compound	space group	system	functional	remark	total magnetic moment per atom [μB per atom]
FeRhPd<sub>2</sub>	P4/mmm, No. 123	on the lattice of FeRhNi2	WC	-	1.00
MnFe<sub>3</sub>PtPd	Pmm2, No. 25	-	PBEsol	doubtful	0.95
Fe<sub>5</sub>IrSi<sub>2</sub>	P-4m2, No. 115	-	AM05	-	1.18
oxygen	P4<sub>2</sub>/mnm, No. 136	at 2 GPa	HSE06+D3	-	1.00
Sr<sub>3</sub>TiFe<sub>2</sub>O<sub>9</sub>	P4/mmm, No. 123	-	LDA	-	0.44
Ca<sub>2</sub>FePbO<sub>6</sub>	I4/m, No. 87	on the lattice of Sr2FePbO6	vdW-DF-cx	-	0.29
VSn<sub>4</sub>Se<sub>10</sub>	P-3m1, No. 164	-	r2SCAN+D3(BJ)	-	0.07
Mn<sub>3</sub>Co<sub>4</sub>Al	Cmmm, No. 65	+1.5% biaxial strain in the (001) plane	PBEsol	-	1.51
tetragonal CeAu2Ga2	I4/mmm	with the lattice vectors of CeAu2Si2	PBEsol	doubtful	0.11
Sr2Co3Ag4	Fmmm	-	LDA	not the ground state	0.42
Sr<sub>2</sub>RuAlO<sub>6</sub>	Fm-3m, No. 225	+2% biaxial strain in the (001) plane, other dimensions held	HSE06	not the ground state	0.30
silver chromium thiophosphate	P2/c, No. 13	+1.2% uniaxial strain along [001]	rev-vdW-DF2	not the ground state	0.30
FePd8	I4/mmm	-	PBEsol	-	0.64
MnNi<sub>15</sub>	Pm-3m, No. 221	on the lattice of MnFe15	vdW-DF2	-	0.69
Ta<sub>2</sub>Mn<sub>3</sub>Al	P4/mmm, No. 123	-2.4% biaxial strain in the (110) plane	LDA+SOC	-	0.22
PrPtPdIn	P6<sub>3</sub>mc, No. 186	-	LDA	-	0.52
Rb<sub>2</sub>MoOCl<sub>5</sub>	I4mm, No. 107	on the lattice of K2MoOCl5	LAK	-	0.11
Nb<sub>3</sub>VCrN<sub>5</sub>	R3m, No. 160	-	PBEsol	-	0.18
cupric chloride	-	2D slab, +2.4% uniaxial strain in its plane, at right angles to a shortest lattice vector, other dimensions held	r2SCAN	-	0.33
AuCu3-type PuAl<sub>3</sub>	-	-	PBEsol+SOC	not the ground state	1.19
Ti<sub>3</sub>VS<sub>3</sub>Se<sub>5</sub>	P3m1, No. 156	+3% uniaxial strain along [1-100], other dimensions held	r2SCAN+D3(BJ)	-	0.09
K<sub>2</sub>V<sub>2</sub>Al<sub>2</sub>O<sub>7</sub>	Cm, No. 8	-	PBE+U	-	0.31
Pd2NiIn	P4/mmm	on the lattice of Pd2AuIn	r2SCAN	-	0.20
VRhCoNi	Pmmm, No. 47	on the lattice of VRhCoPt	PBEsol	doubtful	0.20